Relaxed structures from a DFT study of an O vacancy near the interface of amorphous La2O3 on amorphous SiO2

They can include metastable forms and reference structures, such as a clean host or a free molecule. Learned potentials proposed many of the starting structures, and made any amorphous part.

A periodic cell (La36O123Si35, charge +2), relaxed in r2SCAN:
194
Lattice="11 0 0 0 11 0 0 0 26.0342" pbc="T T T"
O 4.552 5.821 0.027
La 4.888 10.457 -0.002
Si 1.359 3.901 0.128
O 5.806 8.117 0.271
O 0.953 8.204 0.37
La 1.371 0.849 0.479
La 8.761 3.017 0.644
O 7.43 10.927 0.642
O 10.012 0.458 0.788
La 10.291 6.493 0.771
O 2.758 3.411 0.865
O 0.128 3.333 1.024
O 3.045 10.441 1.092
La 2.762 6.934 1.398
O 6.006 3.265 1.553
O 8.739 5.086 2.058
La 7.204 9.004 2.41
O 5.396 10.57 2.409
O 0.724 6.062 2.57
O 8.703 2.133 2.731
O 9.476 8.557 2.701
La 6.526 5.283 2.854
O 1.417 0.936 2.994
O 4.135 5.702 2.966
La 6.478 1.577 3.212
La 10.057 0.051 3.258
La 3 3.671 3.331
O 2.649 8.248 3.378
La 3.203 10.546 3.475
La 10.041 3.959 3.883
O 6.419 7.496 4.022
La 0.195 7.604 4.193
O 4.336 2.081 4.332
O 7.79 10.605 4.362
O 6.91 3.757 4.529
O 1.249 3.617 4.783
O 10.198 1.769 4.966
La 4.023 7.188 4.969
O 0.235 9.892 4.973
O 10.122 5.677 5.531
O 3.701 4.962 5.652
La 1.314 1.435 5.751
La 7.431 8.667 6.031
O 2.974 10.568 5.997
O 1.806 7.338 6.078
La 5.353 3.595 6.245
La 8.637 1.093 6.432
La 1.482 5.08 6.737
O 5.298 8.208 6.837
La 1.214 9.352 7.095
O 7.331 10.466 7.496
O 8.69 3.098 7.584
O 10.496 0.315 7.66
O 1.544 2.74 7.689
La 8.85 5.61 7.695
O 8.907 7.991 7.696
La 4.772 10.406 7.8
O 6.291 4.97 8.018
O 5.121 1.988 8.069
O 10.931 5.212 8.552
O 2.709 9.794 8.684
O 2.935 5.32 8.83
La 4.847 6.757 9.076
La 10.593 2.769 9.16
La 9.266 9.87 9.202
La 3.209 2.88 9.345
La 7.046 2.961 9.296
O 5.183 9.101 9.766
O 8.887 1.355 10.048
O 8.57 4.556 10.099
La 1.214 5.982 10.449
O 0.109 8.775 10.484
O 1.184 3.629 10.673
O 2.62 1.186 10.846
La 2.707 9.764 10.93
O 6.115 6.571 11.111
O 3.173 7.236 11.113
O 8.439 9.826 11.401
O 4.164 3.781 11.479
O 6.499 2.357 11.563
La 6.321 8.858 11.725
La 8.04 5.368 12.127
La 8.507 1.149 12.27
Si 5.368 3.153 12.395
O 4.746 10.509 12.432
La 2.005 2.555 12.565
O 10.646 6.261 12.598
La 10.253 8.766 12.661
La 4.242 6.077 12.817
O 0.031 1.445 13.026
O 1.915 5.044 13.131
O 1.513 9.692 13.109
O 8.833 3.372 13.224
O 5.991 4.425 13.164
O 8.155 7.616 13.348
O 4.574 2.072 13.366
Si 4.696 0.464 13.71
Si 0.554 5.628 13.796
O 5.658 7.69 13.892
O 9.493 10.691 14.01
O 3.291 0.229 14.495
Si 10.594 0.782 14.46
Si 2.028 10.195 14.547
O 6.074 0.309 14.59
O 10.739 4.503 14.648
Si 7.112 7.741 14.602
Si 9.443 3.499 14.711
O 0.95 6.845 14.857
O 0.843 0.081 15.254
O 9.929 2.049 15.282
O 3.5 6.331 15.408
O 2.52 8.889 15.382
O 7.327 9.141 15.399
O 8.268 4.095 15.672
O 7.419 6.574 15.683
Si 2.212 7.351 15.739
Si 6.684 10.525 15.895
O 5.63 4.76 16.165
Si 7.228 5.13 16.36
Si 4.219 5.404 16.602
O 7.804 0.413 16.656
O 5.447 10.269 16.905
O 3.103 4.287 16.964
O 2.057 7.301 17.351
O 0.938 2.91 17.743
O 4.457 6.407 17.849
Si 8.268 1.155 18.013
O 7.58 5.162 17.953
O 9.876 1.344 18.117
O 7.539 2.593 18.16
Si 2.356 3.538 18.192
Si 3.307 7.427 18.399
Si 5.158 9.887 18.445
O 3.882 8.914 18.493
O 3.367 2.373 18.662
Si 10.727 2.561 18.77
O 9.72 3.828 18.948
Si 8.1 3.938 18.879
O 6.487 9.159 19.075
O 4.801 0.227 19.285
O 7.836 0.344 19.333
O 1.95 4.554 19.398
Si 3.734 1.306 19.814
O 2.846 6.958 19.851
Si 7.575 9.924 20.012
O 0.354 2.187 20.228
O 2.406 0.534 20.323
O 9.011 9.214 20.284
O 7.528 4.056 20.392
Si 2.492 5.549 20.545
O 4.368 2.171 21.042
Si 1.071 1.024 21.108
O 3.831 4.841 21.111
O 0.005 10.827 21.204
O 0.314 8.23 21.253
Si 10.232 9.427 21.353
O 6.801 10.175 21.409
O 1.472 5.943 21.756
Si 4.358 3.543 21.887
Si 7.402 3.831 21.974
Si 1.325 7.489 22.279
O 2.857 8.088 22.279
O 5.838 3.856 22.434
O 7.992 2.388 22.473
O 1.583 1.569 22.556
O 8.108 5.041 22.771
O 9.542 9.427 22.81
Si 6.28 10.114 22.896
O 4.731 9.707 23.136
O 3.448 3.36 23.23
Si 3.876 8.36 23.477
O 6.355 0.571 23.606
Si 2.416 2.198 23.794
O 4.94 7.205 23.843
O 0.825 7.761 23.799
O 7.144 9.06 23.766
Si 7.545 1.667 23.862
Si 8.721 8.73 23.978
O 8.954 7.151 24.08
Si 8.297 5.669 24.241
O 8.789 0.877 24.569
O 3.356 1.341 24.806
O 1.327 2.955 24.77
O 0.99 10.339 24.776
O 6.99 2.732 24.917
O 3.06 8.647 24.87
O 6.864 5.891 25.02
Si 1.356 8.82 24.974
O 9.268 4.877 25.216
Si 5.562 6.844 25.325
O 9.135 9.326 25.429
La 4.874 3.56 25.613
O 1.341 5.473 25.925
Si 8.844 10.874 25.893

A periodic cell (La36O123Si35, charge -1, net moment 1 μB), relaxed in r2SCAN:
194
Lattice="11 0 0 0 11 0 0 0 26.0342" pbc="T T T"
Si 1.382 3.929 0.064
O 4.645 5.705 0.081
La 4.881 10.485 0.112
O 5.806 8.034 0.36
O 0.967 8.203 0.378
La 1.418 0.888 0.525
La 8.768 3.051 0.724
O 7.486 10.843 0.664
O 10.054 0.441 0.786
O 2.734 3.373 0.834
O 0.141 3.357 0.93
La 10.363 6.462 0.897
O 2.996 10.361 1.155
La 2.854 7.01 1.403
O 6.306 3.382 1.496
O 8.823 5.04 2.181
La 7.239 8.965 2.441
O 5.407 10.464 2.513
O 0.933 6.103 2.584
O 9.544 8.369 2.607
La 6.486 5.354 2.745
O 8.651 2.038 2.771
O 1.396 0.988 3.002
O 4.111 5.675 2.972
La 6.375 1.579 3.128
La 10.064 0.014 3.256
La 2.729 3.749 3.327
O 2.756 8.262 3.415
La 3.173 10.56 3.537
O 6.419 7.484 4.041
O 4.274 2.277 4.163
La 9.623 3.887 4.209
La 0.192 7.551 4.219
O 7.939 10.345 4.401
O 7.006 3.963 4.488
O 1.015 3.611 4.857
O 0.354 9.841 4.878
O 10.079 1.621 4.999
La 4.033 7.123 4.987
O 10.04 5.737 5.635
O 3.607 4.886 5.65
La 1.203 1.41 5.805
La 7.463 8.594 6.024
La 5.359 3.501 6.09
O 1.806 7.312 6.068
O 2.925 10.677 6.055
La 8.492 0.991 6.445
La 1.427 5.072 6.733
O 5.282 8.152 6.857
La 1.112 9.297 7.104
O 8.702 3.126 7.474
O 9.275 8.126 7.464
O 7.332 10.329 7.592
O 10.537 0.297 7.653
O 1.508 2.756 7.707
La 4.744 10.385 7.745
La 8.856 5.738 7.807
O 6.272 4.983 8.03
O 5.056 2.002 8.074
O 10.912 5.23 8.579
O 2.721 9.548 8.627
O 2.893 5.334 8.851
La 4.811 6.762 9.027
La 10.54 2.77 9.114
La 7.012 2.978 9.185
La 9.262 9.822 9.195
La 3.201 2.912 9.299
O 5.157 9.087 9.772
O 8.846 1.35 9.969
O 8.604 4.445 10.079
La 1.18 5.971 10.455
O 0.189 8.909 10.493
O 1.153 3.618 10.677
O 2.63 1.161 10.787
La 2.676 9.717 10.873
O 5.985 6.505 11.14
O 3.095 7.237 11.152
O 6.491 2.4 11.496
O 4.132 3.777 11.487
O 8.442 9.939 11.453
La 6.369 8.821 11.642
La 8.033 5.413 12.009
La 8.508 1.199 12.193
Si 5.368 3.163 12.367
O 4.797 10.477 12.425
La 2.021 2.527 12.502
O 10.689 6.273 12.628
La 10.222 8.779 12.605
La 4.239 6.077 12.787
O 0.017 1.467 12.997
O 1.511 9.683 13.11
O 8.841 3.437 13.211
O 5.984 4.416 13.166
O 1.921 4.993 13.205
O 4.603 2.05 13.333
O 8.167 7.599 13.37
Si 4.716 0.446 13.681
Si 0.569 5.626 13.829
O 5.659 7.703 13.895
O 9.482 10.716 14.014
Si 10.582 0.808 14.428
O 3.305 0.225 14.469
Si 2.022 10.215 14.528
O 6.065 0.317 14.615
Si 7.109 7.74 14.594
Si 9.433 3.532 14.696
O 10.713 4.552 14.711
O 0.975 6.842 14.897
O 0.851 0.131 15.225
O 9.926 2.078 15.263
O 3.529 6.382 15.433
O 2.499 8.931 15.419
O 7.34 9.134 15.412
O 8.253 4.087 15.689
O 7.398 6.589 15.713
Si 2.226 7.383 15.754
Si 6.686 10.514 15.888
O 5.628 4.757 16.186
Si 7.226 5.134 16.361
Si 4.231 5.434 16.605
O 7.792 0.404 16.674
O 5.454 10.236 16.909
O 3.102 4.329 16.971
O 2.079 7.326 17.374
O 0.97 2.91 17.725
O 4.48 6.418 17.871
Si 8.28 1.148 18.014
O 7.578 5.158 17.962
O 9.89 1.344 18.086
O 7.552 2.585 18.179
Si 2.377 3.551 18.188
Si 3.326 7.431 18.422
O 3.907 8.915 18.546
Si 5.186 9.883 18.453
O 3.404 2.387 18.627
Si 10.744 2.561 18.73
O 9.749 3.837 18.889
Si 8.125 3.939 18.875
O 6.516 9.166 19.088
O 4.833 0.24 19.266
O 7.882 0.34 19.347
O 1.967 4.539 19.417
Si 3.766 1.322 19.787
O 2.857 6.944 19.863
Si 7.605 9.924 20.033
O 0.355 2.185 20.192
O 2.426 0.555 20.271
O 9.04 9.197 20.277
O 7.615 4.051 20.403
Si 2.509 5.539 20.568
O 4.406 2.182 21.004
Si 1.089 1.03 21.07
O 3.854 4.836 21.119
O 0.041 10.816 21.141
O 0.35 8.226 21.254
Si 10.265 9.423 21.348
O 6.833 10.173 21.425
O 1.482 5.937 21.767
Si 4.404 3.535 21.889
Si 7.468 3.795 21.988
Si 1.351 7.488 22.304
O 2.894 8.05 22.302
O 8.033 2.33 22.445
O 5.893 3.848 22.384
O 1.59 1.586 22.502
O 8.187 4.978 22.798
O 9.568 9.47 22.792
Si 6.305 10.108 22.921
O 4.763 9.671 23.111
O 3.501 3.314 23.212
Si 3.899 8.348 23.519
O 6.371 0.574 23.605
Si 2.421 2.189 23.769
O 0.832 7.789 23.801
O 7.187 9.056 23.769
Si 7.594 1.643 23.868
O 9.012 7.149 23.931
O 4.933 7.183 23.915
Si 8.769 8.725 23.958
Si 8.366 5.685 24.245
O 8.811 0.809 24.557
O 1.346 3.004 24.689
O 3.304 1.279 24.759
O 0.981 10.357 24.787
O 7.085 2.755 24.879
O 3.055 8.67 24.874
O 6.947 5.959 24.997
Si 1.355 8.845 24.998
O 9.321 4.936 25.26
Si 5.592 6.78 25.381
O 9.195 9.29 25.41
La 4.904 3.341 25.733
O 1.413 5.504 25.902
Si 8.889 10.834 25.904

A periodic cell (La36O123Si35), relaxed in r2SCAN:
194
Lattice="11 0 0 0 11 0 0 0 26.0342" pbc="T T T"
O 4.597 5.743 0.035
Si 1.377 3.942 0.054
La 4.895 10.487 0.103
O 5.782 8.053 0.357
O 0.969 8.218 0.361
La 1.417 0.901 0.51
La 8.759 3.065 0.719
O 7.491 10.823 0.678
O 10.051 0.458 0.793
O 2.735 3.417 0.836
La 10.366 6.476 0.844
O 0.138 3.368 0.924
O 3.002 10.364 1.145
La 2.853 7.031 1.364
O 6.314 3.504 1.49
O 8.848 5.079 2.18
La 7.245 9.005 2.474
O 5.394 10.474 2.541
O 0.947 6.104 2.552
O 9.553 8.428 2.61
O 8.617 2.07 2.784
La 6.521 5.422 2.763
O 1.388 1.011 3.004
O 4.127 5.716 2.97
La 6.284 1.619 3.073
La 10.054 0.045 3.241
La 2.746 3.808 3.299
O 2.712 8.273 3.407
La 3.162 10.566 3.505
O 6.392 7.541 4.089
O 4.27 2.273 4.168
La 9.639 3.928 4.156
La 0.23 7.591 4.155
O 7.963 10.339 4.455
O 7.04 4.116 4.565
O 1.028 3.667 4.833
O 0.387 9.883 4.859
O 10.112 1.667 5
La 4.021 7.153 4.97
O 10.042 5.787 5.638
La 1.241 1.48 5.722
O 3.601 4.922 5.654
La 5.372 3.58 6.091
O 1.795 7.351 6.071
La 7.39 8.581 6.073
O 2.968 10.694 6.073
La 8.47 0.999 6.367
La 1.402 5.118 6.725
O 5.24 8.166 6.908
La 1.221 9.39 7.048
O 8.662 3.079 7.527
O 7.307 10.407 7.583
O 10.482 0.227 7.663
O 1.489 2.761 7.687
La 8.786 5.623 7.734
O 8.848 7.964 7.819
La 4.756 10.432 7.792
O 5.073 2.013 8.061
O 6.242 4.963 8.053
O 10.885 5.218 8.581
O 2.736 9.603 8.674
O 2.884 5.37 8.849
La 4.808 6.784 9.038
La 10.549 2.769 9.114
La 6.995 2.948 9.227
La 9.246 9.867 9.182
La 3.189 2.94 9.273
O 5.178 9.127 9.814
O 8.88 1.344 10.041
O 8.543 4.519 10.101
La 1.169 6.018 10.426
O 0.131 8.691 10.542
O 1.153 3.633 10.659
O 2.628 1.175 10.767
La 2.722 9.737 10.905
O 6.106 6.569 11.121
O 3.16 7.244 11.149
O 8.451 9.827 11.431
O 6.493 2.347 11.537
O 4.158 3.77 11.463
La 6.326 8.852 11.72
La 8.021 5.349 12.098
La 8.509 1.151 12.239
Si 5.363 3.139 12.37
La 2.004 2.539 12.483
O 4.744 10.49 12.462
O 10.658 6.246 12.615
La 10.262 8.757 12.664
La 4.241 6.065 12.789
O 0.03 1.452 13.027
O 1.529 9.716 13.113
O 8.835 3.373 13.232
O 5.987 4.402 13.154
O 1.926 5.012 13.168
O 4.573 2.061 13.352
O 8.168 7.584 13.357
Si 4.698 0.462 13.723
Si 0.566 5.612 13.807
O 5.665 7.669 13.909
O 9.493 10.7 14.022
O 3.309 0.23 14.535
Si 10.594 0.79 14.457
O 6.079 0.324 14.607
Si 7.122 7.728 14.599
Si 2.033 10.21 14.552
Si 9.446 3.501 14.714
O 10.733 4.511 14.679
O 0.963 6.836 14.87
O 0.846 0.095 15.258
O 9.935 2.054 15.293
O 3.517 6.348 15.409
O 2.509 8.899 15.396
O 7.345 9.141 15.38
O 8.27 4.093 15.682
O 7.431 6.586 15.714
Si 2.222 7.356 15.741
Si 6.698 10.516 15.889
O 5.643 4.762 16.167
Si 7.24 5.133 16.368
Si 4.236 5.419 16.594
O 7.811 0.398 16.671
O 5.465 10.234 16.899
O 3.117 4.309 16.963
O 2.079 7.303 17.358
O 0.98 2.896 17.729
O 4.486 6.418 17.844
Si 8.29 1.145 18.019
O 7.59 5.156 17.963
O 9.899 1.333 18.106
O 7.568 2.587 18.165
Si 2.386 3.543 18.189
Si 3.33 7.424 18.405
Si 5.186 9.877 18.445
O 3.905 8.911 18.514
O 3.415 2.386 18.638
Si 10.758 2.554 18.744
O 9.763 3.832 18.889
Si 8.14 3.934 18.876
O 6.516 9.161 19.079
O 4.834 0.232 19.26
O 7.864 0.344 19.345
O 1.972 4.546 19.403
Si 3.771 1.314 19.793
O 2.877 6.941 19.852
Si 7.602 9.922 20.026
O 0.372 2.189 20.206
O 2.432 0.546 20.274
O 9.044 9.209 20.262
O 7.627 4.046 20.401
Si 2.516 5.538 20.56
O 4.413 2.168 21.014
Si 1.102 1.026 21.081
O 3.851 4.823 21.116
O 0.347 8.231 21.238
O 0.043 10.822 21.155
Si 10.263 9.428 21.338
O 6.835 10.161 21.422
O 1.491 5.948 21.758
Si 4.41 3.528 21.888
Si 7.473 3.806 21.987
Si 1.353 7.5 22.287
O 2.892 8.075 22.284
O 5.899 3.849 22.38
O 1.621 1.572 22.515
O 8.048 2.352 22.463
O 8.174 5.003 22.794
O 9.558 9.465 22.78
Si 6.307 10.121 22.917
O 4.759 9.702 23.109
O 3.519 3.312 23.223
Si 3.898 8.373 23.499
O 6.375 0.589 23.596
Si 2.446 2.185 23.778
O 0.832 7.807 23.785
O 7.184 9.079 23.785
Si 7.594 1.655 23.873
O 4.945 7.216 23.888
O 9.003 7.159 23.961
Si 8.766 8.737 23.959
Si 8.346 5.695 24.245
O 8.805 0.824 24.574
O 1.359 2.993 24.696
O 3.33 1.291 24.79
O 0.988 10.378 24.782
O 7.072 2.755 24.896
O 3.056 8.682 24.86
O 6.926 5.964 25.003
Si 1.357 8.861 24.978
O 9.299 4.937 25.258
Si 5.576 6.808 25.361
O 9.214 9.303 25.405
La 4.918 3.401 25.741
O 1.392 5.515 25.87
Si 8.891 10.838 25.91

A periodic cell (La36O123Si35, charge +1, net moment 1 μB), relaxed in r2SCAN:
194
Lattice="11 0 0 0 11 0 0 0 26.0342" pbc="T T T"
O 4.599 5.799 0.039
La 4.91 10.466 0.038
Si 1.386 3.906 0.085
O 5.778 8.121 0.277
O 0.965 8.215 0.355
La 1.376 0.873 0.489
O 7.442 10.87 0.603
La 8.761 3.018 0.697
O 10.015 0.449 0.797
O 2.765 3.379 0.842
La 10.336 6.475 0.836
O 0.145 3.323 0.95
O 3.048 10.455 1.111
La 2.812 7.009 1.391
O 6.104 3.285 1.52
O 8.779 5.043 2.121
La 7.24 9.01 2.445
O 5.411 10.597 2.429
O 0.865 6.109 2.56
O 9.516 8.429 2.613
O 8.66 2.085 2.775
La 6.485 5.328 2.776
O 1.381 0.954 2.993
O 4.112 5.708 2.954
La 10.066 0.036 3.262
La 6.432 1.58 3.286
La 2.807 3.76 3.332
O 2.726 8.291 3.391
La 3.196 10.596 3.502
O 6.402 7.506 4.022
La 9.739 3.931 4.102
O 4.237 2.2 4.192
La 0.195 7.581 4.194
O 7.872 10.434 4.354
O 6.995 3.963 4.513
O 1.065 3.646 4.837
O 0.279 9.851 4.925
O 10.118 1.688 5
La 4.02 7.151 4.969
O 3.629 4.907 5.633
O 10.04 5.761 5.601
La 1.241 1.466 5.777
O 2.949 10.662 6.026
O 1.805 7.337 6.066
La 7.401 8.612 6.053
La 5.364 3.539 6.165
La 8.532 1.026 6.448
La 1.438 5.101 6.75
O 5.264 8.185 6.86
La 1.231 9.371 7.077
O 8.688 3.092 7.557
O 7.334 10.391 7.579
O 10.516 0.232 7.68
O 1.493 2.764 7.713
La 8.804 5.62 7.737
O 8.866 7.968 7.758
La 4.78 10.45 7.781
O 6.265 4.958 8.028
O 5.056 2.013 8.124
O 10.904 5.235 8.583
O 2.738 9.731 8.681
O 2.902 5.372 8.841
La 4.829 6.779 9.053
La 10.557 2.797 9.176
La 9.269 9.843 9.192
La 3.182 2.931 9.335
La 7.009 2.955 9.262
O 5.187 9.12 9.787
O 8.867 1.347 10.039
O 8.562 4.525 10.107
La 1.182 6.043 10.444
O 0.124 8.665 10.517
O 1.158 3.657 10.694
O 2.619 1.197 10.837
La 2.748 9.769 10.919
O 6.122 6.57 11.108
O 3.181 7.258 11.133
O 8.462 9.821 11.421
O 4.161 3.791 11.489
O 6.501 2.374 11.557
La 6.335 8.853 11.713
La 8.032 5.355 12.118
La 8.504 1.145 12.251
Si 5.368 3.16 12.395
O 4.77 10.514 12.438
La 1.998 2.565 12.545
O 10.654 6.253 12.62
La 10.265 8.756 12.669
La 4.242 6.082 12.802
O 0.021 1.45 13.019
O 1.532 9.703 13.105
O 8.837 3.37 13.232
O 5.992 4.427 13.172
O 1.933 5.043 13.168
O 4.582 2.075 13.368
O 8.168 7.597 13.354
Si 4.712 0.47 13.714
Si 0.566 5.623 13.813
O 5.667 7.69 13.898
O 9.496 10.694 14.02
O 3.316 0.223 14.51
Si 10.596 0.786 14.453
Si 2.04 10.205 14.543
O 6.092 0.324 14.595
Si 7.122 7.738 14.6
Si 9.451 3.498 14.714
O 10.747 4.499 14.667
O 0.954 6.843 14.878
O 0.856 0.097 15.244
O 9.938 2.05 15.291
O 3.515 6.349 15.412
O 2.514 8.898 15.391
O 7.347 9.143 15.39
O 8.277 4.098 15.678
O 7.426 6.584 15.7
Si 2.221 7.358 15.745
Si 6.704 10.525 15.887
O 5.644 4.762 16.172
Si 7.241 5.134 16.365
Si 4.234 5.415 16.597
O 7.819 0.409 16.664
O 5.465 10.258 16.894
O 3.114 4.302 16.958
O 2.075 7.307 17.36
O 0.969 2.902 17.741
O 4.479 6.413 17.849
Si 8.29 1.154 18.016
O 7.598 5.163 17.959
O 9.898 1.339 18.118
O 7.566 2.594 18.163
Si 2.382 3.543 18.187
Si 3.329 7.431 18.402
Si 5.185 9.885 18.436
O 3.906 8.917 18.5
O 3.408 2.385 18.643
Si 10.754 2.557 18.763
O 9.753 3.831 18.928
Si 8.132 3.941 18.878
O 6.515 9.16 19.064
O 4.835 0.232 19.266
O 7.856 0.347 19.338
O 1.974 4.552 19.398
Si 3.771 1.313 19.794
O 2.873 6.955 19.852
Si 7.601 9.921 20.008
O 0.377 2.187 20.224
O 2.437 0.542 20.287
O 9.043 9.213 20.257
O 7.583 4.057 20.397
Si 2.519 5.546 20.548
O 4.41 2.173 21.02
Si 1.106 1.02 21.091
O 3.859 4.836 21.105
O 0.338 8.221 21.232
O 0.046 10.816 21.173
Si 10.261 9.423 21.331
O 6.829 10.156 21.406
O 1.501 5.945 21.757
Si 4.399 3.539 21.878
Si 7.447 3.824 21.98
Si 1.349 7.495 22.273
O 2.879 8.096 22.271
O 5.878 3.86 22.411
O 1.632 1.552 22.534
O 8.026 2.374 22.465
O 8.152 5.023 22.788
O 9.561 9.438 22.78
Si 6.313 10.103 22.899
O 4.763 9.7 23.124
O 3.495 3.34 23.215
Si 3.891 8.369 23.479
O 6.391 0.564 23.596
Si 2.457 2.185 23.781
O 4.935 7.198 23.848
O 0.84 7.785 23.782
O 7.18 9.043 23.758
Si 7.58 1.661 23.863
O 9.008 7.146 24.024
Si 8.763 8.723 23.957
Si 8.337 5.679 24.25
O 8.821 0.866 24.562
O 1.365 2.966 24.721
O 3.384 1.326 24.798
O 0.999 10.361 24.767
O 7.022 2.731 24.906
O 3.068 8.672 24.861
O 6.904 5.943 25.01
Si 1.363 8.842 24.966
O 9.278 4.894 25.254
Si 5.576 6.845 25.326
O 9.19 9.319 25.399
La 4.897 3.529 25.653
O 1.393 5.481 25.91
Si 8.867 10.855 25.881

A periodic cell (La36O123Si35, charge +2), relaxed in r2SCAN:
194
Lattice="11 0 0 0 11 0 0 0 26.0342" pbc="T T T"
O 4.548 5.823 0.013
La 4.899 10.455 -0.002
Si 1.361 3.905 0.132
O 5.812 8.114 0.272
O 0.964 8.208 0.371
La 1.379 0.851 0.477
La 8.769 3.02 0.645
O 7.438 10.926 0.644
O 10.02 0.457 0.787
La 10.29 6.509 0.778
O 2.764 3.421 0.867
O 0.136 3.328 1.03
O 3.056 10.446 1.089
La 2.767 6.928 1.397
O 6.007 3.266 1.559
O 8.745 5.087 2.059
La 7.213 9.002 2.413
O 5.406 10.565 2.41
O 0.723 6.059 2.575
O 8.711 2.133 2.732
O 9.488 8.547 2.692
La 6.538 5.281 2.864
O 1.422 0.929 2.991
O 4.147 5.707 2.964
La 6.487 1.574 3.213
La 10.068 0.052 3.255
La 3.023 3.671 3.331
O 2.651 8.244 3.377
La 3.212 10.543 3.471
La 10.069 3.96 3.872
O 6.43 7.496 4.028
La 0.206 7.603 4.198
O 4.341 2.071 4.334
O 7.802 10.601 4.358
O 6.91 3.749 4.533
O 1.271 3.614 4.781
O 10.215 1.771 4.964
La 4.031 7.191 4.97
O 0.238 9.892 4.979
O 10.139 5.67 5.527
O 3.714 4.964 5.648
La 1.33 1.434 5.748
La 7.438 8.665 6.037
O 2.988 10.554 5.987
O 1.818 7.337 6.084
La 5.359 3.592 6.251
La 8.651 1.091 6.427
La 1.496 5.076 6.738
O 5.305 8.203 6.843
La 1.225 9.357 7.095
O 7.344 10.467 7.497
O 8.701 3.092 7.585
O 10.505 0.316 7.662
O 1.558 2.736 7.687
La 8.862 5.604 7.694
O 8.914 7.986 7.696
La 4.779 10.408 7.799
O 6.303 4.966 8.018
O 5.129 1.983 8.073
O 10.942 5.205 8.551
O 2.706 9.848 8.686
O 2.948 5.314 8.829
La 4.858 6.749 9.076
La 10.605 2.762 9.157
La 9.278 9.869 9.201
La 7.059 2.955 9.298
La 3.218 2.872 9.351
O 5.174 9.101 9.767
O 8.899 1.354 10.051
O 8.578 4.555 10.097
La 1.224 5.976 10.45
O 0.117 8.772 10.481
O 1.193 3.625 10.674
O 2.633 1.188 10.863
La 2.721 9.765 10.929
O 6.125 6.572 11.109
O 3.18 7.232 11.109
O 8.447 9.824 11.399
O 4.173 3.783 11.481
O 6.509 2.359 11.565
La 6.329 8.858 11.723
La 8.05 5.368 12.126
La 8.516 1.149 12.273
Si 5.377 3.155 12.397
O 4.761 10.511 12.432
La 2.013 2.556 12.573
O 10.652 6.26 12.598
La 10.263 8.766 12.659
La 4.251 6.078 12.816
O 0.037 1.444 13.027
O 1.923 5.046 13.13
O 1.521 9.692 13.107
O 8.841 3.373 13.226
O 6 4.428 13.164
O 8.164 7.617 13.348
O 4.585 2.074 13.369
Si 4.706 0.466 13.711
Si 0.562 5.628 13.795
O 5.667 7.692 13.89
O 9.502 10.69 14.011
O 3.3 0.23 14.492
Si 10.602 0.781 14.46
Si 2.037 10.195 14.545
O 6.081 0.31 14.593
O 10.749 4.502 14.648
Si 7.12 7.742 14.601
Si 9.452 3.499 14.712
O 0.958 6.846 14.855
O 0.853 0.081 15.252
O 9.938 2.048 15.283
O 3.508 6.331 15.407
O 2.53 8.889 15.379
O 7.334 9.142 15.401
O 8.278 4.096 15.674
O 7.426 6.574 15.682
Si 2.22 7.351 15.737
Si 6.693 10.526 15.897
O 5.638 4.761 16.165
Si 7.236 5.13 16.361
Si 4.227 5.405 16.602
O 7.815 0.416 16.653
O 5.459 10.272 16.911
O 3.112 4.288 16.965
O 2.064 7.303 17.349
O 0.944 2.915 17.745
O 4.465 6.41 17.849
Si 8.277 1.157 18.012
O 7.586 5.163 17.954
O 9.883 1.347 18.118
O 7.546 2.594 18.161
Si 2.364 3.538 18.193
Si 3.314 7.43 18.398
Si 5.165 9.888 18.449
O 3.888 8.917 18.492
O 3.373 2.37 18.659
Si 10.733 2.564 18.771
O 9.726 3.831 18.95
Si 8.106 3.94 18.88
O 6.49 9.159 19.084
O 4.806 0.227 19.29
O 7.842 0.343 19.328
O 1.962 4.552 19.402
Si 3.74 1.308 19.816
O 2.851 6.961 19.848
Si 7.582 9.927 20.014
O 0.36 2.189 20.229
O 2.413 0.537 20.327
O 9.018 9.216 20.286
O 7.535 4.057 20.394
Si 2.501 5.552 20.546
O 4.372 2.178 21.041
Si 1.076 1.028 21.11
O 3.842 4.85 21.113
O 0.011 10.829 21.206
O 0.318 8.231 21.255
Si 10.238 9.43 21.355
O 6.813 10.187 21.413
O 1.48 5.945 21.756
Si 4.364 3.549 21.888
Si 7.409 3.832 21.976
Si 1.331 7.491 22.279
O 2.862 8.091 22.277
O 5.845 3.856 22.436
O 7.999 2.388 22.474
O 1.587 1.574 22.559
O 8.116 5.039 22.774
O 9.547 9.432 22.812
Si 6.285 10.123 22.896
O 4.736 9.713 23.129
O 3.451 3.368 23.23
Si 3.884 8.365 23.473
O 6.356 0.578 23.611
Si 2.421 2.206 23.796
O 4.952 7.213 23.837
O 0.833 7.762 23.801
O 7.149 9.071 23.77
Si 7.551 1.67 23.864
Si 8.725 8.734 23.978
O 8.953 7.154 24.074
Si 8.302 5.671 24.243
O 8.793 0.877 24.57
O 3.362 1.35 24.807
O 1.332 2.961 24.773
O 0.998 10.341 24.774
O 7 2.736 24.921
O 3.069 8.651 24.867
O 6.867 5.89 25.021
Si 1.366 8.823 24.973
O 9.274 4.885 25.222
Si 5.566 6.845 25.321
O 9.142 9.325 25.431
La 4.88 3.561 25.614
O 1.337 5.477 25.931
Si 8.851 10.874 25.895
